Task: estimate the PET-MAD-S 1.6 (machine-learned potential) result for the (010) facet of Ga3AsSb2 in Imm2 (thickness t = 6.3 Å).
Answer: surface energy 0.59 J/m2

Task: estimate the GGA-PBE result for ordered Mg0.8Cd0.2S in R3m.
Answer: elastic stiffness constant C13 36.14 GPa, elastic stiffness constant C33 93.83 GPa, elastic stiffness constant C44 16.71 GPa, Voigt-Reuss-Hill Poisson ratio ν_VRH 0.344, polycrystalline longitudinal sound velocity 5.584 km s⁻¹ and vt (polycrystal) 2.724 km s⁻¹

Q: What does GGA-PBEsol give for the (100) surface of CaMnO3 in Pnma (10.6 Å film) (remark: not the ground state)?
A: The surface energy is 1.13 J/m2.

Task: estimate the SevenNet-l3i5 (machine-learned potential) result for a neutral H interstitial defect in CuTa in R-3m (32-atom cell, Cu-rich growth conditions).
Answer: formation energy -0.39 eV

Q: What does GGA-PBEsol give for ordered Cs0.5Rb0.5GeCl3 in Pm?
A: The average nearest-neighbor distance around Cs (CN = 10) is 3.568 Å.

Task: estimate the r2SCAN meta-GGA result for Pt3Au in Pm-3m.
Answer: bulk modulus K 240 GPa

Task: estimate the SevenNet-0 (machine-learned potential) result for ordered W0.5Mo0.5Si2 in C2/m.
Answer: lowest zone-center optical phonon frequency (negative if imaginary) 78.19 cm⁻¹

Q: What does optB88-vdW give for a substitutional I impurity at the Se site (site 1 of 3) in PtHfSe3Te in Pm (doped with 8.33% iodine)?
A: The density of states within about 0.4 eV of the Fermi energy is 0.339 states/eV per atom.

Q: What does MACE-MPA-0 (machine-learned potential) give for a neutral O vacancy defect in scheelite-type hafnium germanate (24-atom supercell, referenced to the pure elements)?
A: The formation energy is 4.21 eV.

Q: What does GGA-PBEsol give for WTi in Cmmm?
A: The density of states within about 0.2 eV of the Fermi energy is 1.400 states/eV per atom and the mean Fermi speed is 4.019 10⁵ m/s.

Task: estimate the PET-OMat-S (machine-learned potential) result for ordered PtSeTe0.75S0.25 in P3m1 (remark: doubtful: it includes the strain energy of another functional's geometry).
Answer: PtSeTe–PtSeS mixing energy (P3m1 endmembers as reference) 10.07 meV atom⁻¹

Q: What does PET-OMat-S (machine-learned potential) give for a substitutional Hf impurity at the Y site in YSeH in P-6m2 (+0.5% biaxial strain in the (0001) plane (indexed on the ordered cell), 1 in 8)?
A: The substitution energy is 1.95 eV.